First-principles data

We ran r2SCAN on HSE06 geometries on a vacancy of O in rutile GeO2 [P42/mnm] (charge +1, spin 1/2, about C2v symmetry, nucleus: Ge with 6 O at 1.87 to 1.95 Å, 3.41 Å from the atom with the most spin) (remark: this charge is never the stable one) and found that its germanium-73 quadrupole coupling constant (QCC) is 16.9 MHz and its Voronoi spin population of the atom is 0.019 electrons.